First-principles data

Y5Ru4Ni in P4/mmm, (110) surface, 9.5 Å film / PBEsol / vacuum work function 3.60 eV
ordered Sn0.1875Ge0.0625Si0.75 in #8 / PBEsol (remark: doubtful: it relaxed to a cell whose proportions differ from the given one's by over 8%) / average DOS within approximately ±0.4 eV of the Fermi level 0.150 states/eV per atom
RbMgRhCl6 in P312, (11-20) surface, 9.4 Å film / HISS / EA 5.08 eV
MoPd6Zn in #123, neutral antisite Zn on the Mo sublattice, supercell of 32 atoms / WC / average DOS within approximately ±0.4 eV of the Fermi level 0.691 states/eV per atom
BeCN2 in I-4m2 / r2SCAN / conduction-band effective mass 0.74 m₀
FeIr2 in #12, (100) surface plane, slab thickness = 4.7 Å / r2SCAN (remark: not the ground state; doubtful) / vacuum work function 5.09 eV
L12 Fe3Ga in Pm-3m, Ru substituting for Ga, 1 in 8 / PBEsol+DMFT / max. long-lived d moment (PM state) 1.827 μ_B / largest unscreened (instantaneous) d-shell local moment 2.349 μ_B
Ru3RhAl4 in P4/mmm / LDA / average DOS within approximately ±0.2 eV of the Fermi level 0.610 states/eV per atom
ordered Ga0.6Al0.4As in #119 / r2SCAN / average volume per atom 22.8 Å^3/atom
B19′ NiTi, (001) surface plane, slab thickness = 9.3 Å / PET-OMat-S (machine-learned potential) / surface energy σ 1.62 J m-2
WSTe in #44, 2D sheet, number of layers: 2 / r2SCAN / E_vac − E_VBM 4.94 eV
CoCl3 in #12, 2D sheet, 1-layer slab / rVV10 / EA 5.58 eV
LaCuNiGe2 in #129 / r2SCAN+rVV10 / average DOS within approximately ±0.2 eV of the Fermi level 0.400 states/eV per atom
rock-salt NbC, Mg substitutional on Nb, 1/16 substitution / MACE-MPA-0 (machine-learned potential) / substitution energy E_sub 1.43 eV
BaPdAg2Ga4 in #166, (10-10) surface plane, slab thickness = 5.1 Å / r2SCAN+D3(BJ)-ATM (remark: doubtful) / average DOS within approximately ±0.2 eV of the Fermi level 0.433 states/eV per atom
Mg2Cd3Se2Te3 in Imm2, (100) surface, 4.5 Å film / HSE06 / calculated direct gap E_g,dir 2.747 eV
Ba4PbAt4 in #12 / r2SCAN / formation energy -1.68 eV per atom
Cu2InAlS2Se2 in C2, As substituting for Se, 1 in 10 / r2SCAN / total magnetization of the cell 0.935 μ_B / maximum atom-resolved spin moment 0.145 μ_B
Mg2NiBr6 in #12 / PET-OMat-S+D3(BJ) (machine-learned potential) (remark: without LO-TO splitting) / ω_max(Γ) 298 cm^-1
ZrSnS2Se2 in #9, Al substitutional on Sn, 1/4 substitution / r2SCAN / cell parameter a 10.52 Å / unit-cell edge length b 10.77 Å / lattice parameter c 7.400 Å / average of the 6 shortest interatomic distances from the doping site 2.527 Å / relative change in mean atomic volume -2.808 %
Ag4Sn3Se8 in #166, neutral antisite Ag on the Sn sublattice, supercell of 30 atoms / r2SCAN / average DOS within approximately ±0.4 eV of the Fermi level 0.319 states/eV per atom
CeAgAs2 in #129, (100) surface plane, slab thickness = 6.1 Å / optPBE-vdW / calculated bandgap 0.00 eV
Pt3Al in Pm-3m / r2SCAN+SOC / average DOS within approximately ±0.4 eV of the Fermi level 0.565 states/eV per atom
Rh2In2Sn in #127, (100) surface plane, slab thickness = 7.1 Å / r2SCAN+SOC / vacuum work function 4.54 eV
CuInS2, (010)-oriented slab, approximately 8 Å thick, indexed in the ordered unit cell, with Se on the outermost S sites / HISS / EA 4.00 eV
AgAu3Sn2S4Te2 in #1 / PBEsol / reciprocal of the direction-averaged inverse hole effective mass 1.004 m₀
Fe5O8, (110) film, about 10 Å thick / HSE06 / total magnetic moment per atom 1.23 μB per atom
InGaPSb in #25, (100) surface plane, slab thickness = 14.7 Å / HSE06 / calculated direct gap E_g,dir 0.911 eV
Ru2NiCuAl2 in P4mm, neutral Ru vacancy (next to 8 Al, 1 Ni and 5 Ru), 24-atom cell, from the pure elements / PET-OMat-S (machine-learned potential) / energy of formation 1.22 eV
ThCoSb in #216, Rh substitutional on Co, 1/8 substitution / r2SCAN / substitution energy E_sub -1.34 eV
Ca3Mg2In2 in #71, (010) surface plane, slab thickness = 10.0 Å / HSE12s / calculated bandgap 0.00 eV
MgCd2HgTe4 in #160, (11-20) surface plane, slab thickness = 4.6 Å / PET-OMat-S (machine-learned potential) / surface energy σ 0.16 J m-2